First-principles data

| crystal | symmetry | system | method | remark | result | measured |
|---|---|---|---|---|---|---|
| AuGaSTe | Cc, no. 9 | - | LAK | - | hole conductivity effective mass (directional harmonic mean) 0.665 m_0 | - |
| InSr2Te4Y | P2/m, no. 10 | - | PBEsol | without LO-TO splitting | highest-frequency Γ mode without LO–TO splitting 163 cm⁻¹ | - |
| C6H6N2O2 | Pna21, no. 33 | under 4 GPa | r²SCAN+D3(BJ) | - | lowest Γ-point phonon frequency excluding acoustic modes (imaginary reported as negative) 32.68 cm⁻¹ | - |
| Li8Pt | I4/mmm, no. 139 | - | PET-OMAD-S (machine-learned potential) | without LO-TO splitting | highest-frequency Γ mode without LO–TO splitting 415 cm⁻¹ | - |
| C6CrNb2Ta3 | P3m1, no. 156 | - | LDA | doubtful: it includes the strain energy of another functional's geometry | E_f -0.50 eV/atom | - |
| CdGaN3Si | Cc, no. 9 | at the lattice parameters of ZnGaSiN3 | HSE06 | - | computed band gap Eg 3.56 eV | - |
| Au3Sb4Sr2Zr | P-4m2, no. 115 | - | r2SCAN | without LO-TO splitting | highest-frequency Γ mode without LO–TO splitting 207 cm⁻¹ | - |
| AsHf3P | Cmcm, no. 63 | - | r2SCAN | - | mean atomic volume 19.4 Å³ per atom | - |
| Ba3Nb2O9Ti | P-3m1, no. 164 | - | MACE-MPA-0 (machine-learned potential) | - | Voigt–Reuss–Hill shear modulus 80.00 GPa; polycrystalline Young's modulus (Hill) 204.3 GPa; C11 257.8 GPa; C12 98.57 GPa; C13 101.6 GPa; C33 253.2 GPa | - |
| Nb4CuTe8 | F-43m | - | PET-OMat-S (machine-learned potential) | - | E_f -0.37 eV/atom | - |
| Y4Al5Zn | Amm2 | +0.5% uniaxial strain along [100] | OFR2 | - | DOS within ~0.2 eV of EF 0.774 states/eV per atom | - |
| BaSrTaNbO6 | F-43m | - | HISS+SOC | - | computed band gap Eg 0.00 eV | - |
| Al2PSb | Fdd2, no. 43 | I-4 configuration | WC | - | ΔE relative to the I-42d configuration 0.000 meV atom⁻¹ | - |
| Al2CoPd6 | Fmmm, no. 69 | - | PBEsol+SOC | not the ground state | DOS within ~0.2 eV of EF 0.856 states/eV per atom; max. atomic spin moment ms 1.778 μ_B; maximum magnitude of the site-projected orbital moment 0.193 μ_B | - |
| Sb3Te4 | P63/m, no. 176 | - | HSE06 | - | E_f 0.07 eV/atom | - |
| coesite (silica) | - | - | evGW@r²SCAN | - | computed band gap Eg 9.65 eV | SiO2 (phase not stated): band gap 8.95 eV |